{"formula": "Ni₂O(SO₄)", "sg": "I4₁/amd", "case": "transition: Néel", "xc": "HSE06 fit to orders", "Curie-Weiss temperature by the fit to orders in HSE06 [K]": 11}
{"formula": "LiCdFeF₆", "sg": "P3̄1c", "case": "transition: Néel", "xc": "HSE06 fit to orders", "Curie-Weiss temperature by the fit to orders in HSE06 [K]": -5}
{"formula": "V₃Si₂O₈", "sg": "Cmce", "case": "transition: Néel", "xc": "HSE06 fit to orders", "Curie-Weiss temperature by the fit to orders in HSE06 [K]": -721}
{"formula": "LuWO₄", "sg": "P2/c", "case": "transition: Néel", "xc": "HSE06 fit to orders", "Curie-Weiss temperature by the fit to orders in HSE06 [K]": -24}